sodium nickel oxide (Na3Ni4O8) (#1) by r²SCAN+U → E_f -1.26 eV atom⁻¹
strontium lanthanum vanadium oxide (Sr2LaVO6) (#36) by DFT (PBE) → E_f -3.01 eV atom⁻¹